First-principles data

Within r²SCAN, an extra Cu atom in phosphosilicate glass with one P to eight Si (charge state q = 0, lowest-energy site per supercell, averaged over supercells) (remark: the glass is a bond-switching model) is found to have a Bader charge on the Cu atom of 0.61 e and a net spin magnetization of 1 Bohr magnetons.